crystal; space group; theory; enthalpy of formation [eV per atom]
trigonal MgBeZnTe3; P3m1, No. 156; DFT-PBEsol; -0.47